Simulation summary

cubic PbZrO3 was studied in r2SCAN shifted to the HSE06 gap, where its onset of direct absorption at 10 per μm equals 4.09 eV, its direct absorption at 589 nm equals 0.00 per μm and its efficiency of an ideal solar cell 0.5 μm thick by direct absorption equals 1.3 %.
EuGaF6 (Fm-3m, cubic) was studied in r2SCAN shifted to the HSE06 gap, where its onset of direct absorption at 10 per μm equals 7.82 eV, its direct absorption at 589 nm equals 0.00 per μm and its efficiency of an ideal solar cell 0.5 μm thick by direct absorption equals 0.0 %.
Within r2SCAN shifted to the HSE06 gap, Na6VH8 (Fm-3m) is found to have an onset of direct absorption at 10 per μm of 5.86 eV, a direct absorption at 589 nm of 0.00 per μm and an efficiency of an ideal solar cell 0.5 μm thick by direct absorption of 0.1 %.
K2UPuO6 (Fm-3m, cubic) was studied in r2SCAN shifted to the HSE06 gap, where its onset of direct absorption at 10 per μm equals 3.75 eV, its direct absorption at 589 nm equals 0.00 per μm and its efficiency of an ideal solar cell 0.5 μm thick by direct absorption equals 1.8 %.
Within r2SCAN shifted to the HSE06 gap, NaRaH3 (Pm-3m, cubic) is found to have an onset of direct absorption at 10 per μm of 4.18 eV, a direct absorption at 589 nm of 0.00 per μm and an efficiency of an ideal solar cell 0.5 μm thick by direct absorption of 0.0 %.
Within r2SCAN+rVV10 shifted to the HSE06 gap, Rb2NaSbCl6 (Fm-3m) is found to have an onset of direct absorption at 10 per μm of 4.18 eV, a direct absorption at 589 nm of 0.00 per μm and an efficiency of an ideal solar cell 0.5 μm thick by direct absorption of 0.0 %.
Within r2SCAN+U shifted to the HSE06 gap, SrMoSiO5 (C2/c) is found to have an onset of direct absorption at 10 per μm of 1.30 eV and an efficiency of an ideal solar cell 0.5 μm thick by direct absorption of 30.1 %.
Within r2SCAN+rVV10 shifted to the HSE06 gap, Si3Cl8 (F-43c) is found to have an onset of direct absorption at 10 per μm of 5.90 eV, a direct absorption at 589 nm of 0.00 per μm and an efficiency of an ideal solar cell 0.5 μm thick by direct absorption of 0.0 %.
BaAu2F12 (P-43m, cubic) was studied in r2SCAN shifted to the HSE06 gap, where its onset of direct absorption at 10 per μm equals 5.41 eV, its direct absorption at 589 nm equals 0.00 per μm and its efficiency of an ideal solar cell 0.5 μm thick by direct absorption equals 0.7 %.
cubic perovskite CsCaF3 (Pm-3m, cubic) was studied in r2SCAN shifted to the HSE06 gap, where its onset of direct absorption at 10 per μm equals 10.05 eV, its direct absorption at 589 nm equals 0.00 per μm and its efficiency of an ideal solar cell 0.5 μm thick by direct absorption equals 0.0 %.
Within r2SCAN+rVV10 shifted to the HSE06 gap, Rb2LiPCl6 (Fm-3m, cubic) is found to have an onset of direct absorption at 10 per μm of 3.78 eV, a direct absorption at 589 nm of 0.00 per μm and an efficiency of an ideal solar cell 0.5 μm thick by direct absorption of 0.3 %.
Within r2SCAN+U shifted to the HSE06 gap, Fr2KCeF6 (Fm-3m) is found to have an onset of direct absorption at 10 per μm of 5.37 eV, a direct absorption at 589 nm of 0.00 per μm and an efficiency of an ideal solar cell 0.5 μm thick by direct absorption of 0.0 %.
Within r2SCAN+U shifted to the HSE06 gap, Cs3CeF6 (Fm-3m, cubic) is found to have an onset of direct absorption at 10 per μm of 8.94 eV, a direct absorption at 589 nm of 0.00 per μm and an efficiency of an ideal solar cell 0.5 μm thick by direct absorption of 0.0 %.
Within r2SCAN shifted to the HSE06 gap, LiRaH3 (Pm-3m, cubic) is found to have an onset of direct absorption at 10 per μm of 4.62 eV, a direct absorption at 589 nm of 0.00 per μm and an efficiency of an ideal solar cell 0.5 μm thick by direct absorption of 0.0 %.
Cs2KAlH6 (Fm-3m, cubic) was studied in r2SCAN shifted to the HSE06 gap, where its onset of direct absorption at 10 per μm equals 5.16 eV, its direct absorption at 589 nm equals 0.00 per μm and its efficiency of an ideal solar cell 0.5 μm thick by direct absorption equals 0.0 %.
Within r2SCAN shifted to the HSE06 gap, double perovskite Sr2GaTaO6 (Fm-3m, cubic) is found to have an onset of direct absorption at 10 per μm of 6.23 eV, a direct absorption at 589 nm of 0.00 per μm and an efficiency of an ideal solar cell 0.5 μm thick by direct absorption of 0.0 %.